Calculated properties

Compound & Symmetry & Functional & Result \\
\hline
beryllium cadmium zinc selenide (BeCd2ZnSe4) & R3m & PET-MAD-S 1.6 (machine-learned potential) & G_VRH 21.54 GPa; E_VRH 57.15 GPa; C11 81.37 GPa; C12 37.72 GPa; C13 35.93 GPa; C33 117.4 GPa \\
As1 In1 S3 Se1 & P1 & PBEsol & G_VRH 10.10 GPa; E_VRH 25.64 GPa; Voigt-Reuss-Hill Poisson ratio ν_VRH 0.270; polycrystalline P-wave velocity 2.861 km s⁻¹; transverse acoustic velocity v_T in polycrystalline form 1.607 km s⁻¹ \\
Na2ZnSiS4 & I-4 & PET-OMAD-S (machine-learned potential) & G_VRH 11.77 GPa; E_VRH 31.81 GPa; C11 79.49 GPa; C12 25.96 GPa; C13 32.01 GPa; C33 30.32 GPa \\
InSn3 & I4/mmm & MACE-MPA-0 (machine-learned potential) & G_VRH 6.52 GPa; E_VRH 18.64 GPa; C11 45.95 GPa; C12 41.59 GPa; C13 42.02 GPa; C33 46.86 GPa \\
Ga1 Sb1 Te3 & P2_1/m & MACE-MPA-0 (machine-learned potential) & G_VRH 8.59 GPa; E_VRH 22.78 GPa; Voigt-Reuss-Hill Poisson ratio ν_VRH 0.326; polycrystalline P-wave velocity 2.393 km s⁻¹; transverse acoustic velocity v_T in polycrystalline form 1.215 km s⁻¹; Θ_D (elastic) 126.7 K \\
Ag1 Au2 Mg2 Zn1 Zr2 & P-4m2 & PET-MAD-S 1.6 (machine-learned potential) & G_VRH 26.73 GPa; E_VRH 73.27 GPa; C11 144.2 GPa; C12 53.80 GPa; C13 85.31 GPa; C33 112.9 GPa \\
Hg1 S2 Te2 Zn3 & P3m1 & SG4 & G_VRH 17.55 GPa; E_VRH 47.54 GPa; C11 77.13 GPa; C12 41.73 GPa; C13 36.57 GPa; C33 109.6 GPa \\
HgSiF6 & R-3 & PET-MAD-S 1.6 (machine-learned potential) & G_VRH 12.43 GPa; E_VRH 32.84 GPa; C11 47.48 GPa; C12 11.88 GPa; C13 26.35 GPa; C33 61.70 GPa \\
tetragonal strontium tungstate & - & PET-OMAD-S (machine-learned potential) & G_VRH 30.20 GPa; E_VRH 79.14 GPa; C11 116.5 GPa; C12 64.17 GPa; C13 42.62 GPa; C33 100.7 GPa \\
VMnAl2 intermetallic & F-43m & optB86b-vdW & G_VRH 57.78 GPa; E_VRH 155.8 GPa; C11 215.3 GPa; C12 149.8 GPa; C44 84.43 GPa \\
TaNbWRu3 intermetallic & Pm & PET-OMat-S (machine-learned potential) & G_VRH 86.39 GPa; E_VRH 232.5 GPa; Voigt-Reuss-Hill Poisson ratio ν_VRH 0.346; polycrystalline P-wave velocity 5.233 km s⁻¹; transverse acoustic velocity v_T in polycrystalline form 2.541 km s⁻¹; Θ_D (elastic) 339.2 K \\
Br4 Cl2 Pb1 Rb1 Sb1 & C2 & PET-MAD-S 1.6 (machine-learned potential) & G_VRH 3.20 GPa; E_VRH 8.80 GPa; max. Γ phonon freq. (computed cell) 210.2 cm⁻¹; alloy formation enthalpy from the P312 parent compounds RbPbSbCl6 and RbPbSbBr6 -1.159 meV/atom; Voigt-Reuss-Hill Poisson ratio ν_VRH 0.374; polycrystalline P-wave velocity 2.052 km s⁻¹ \\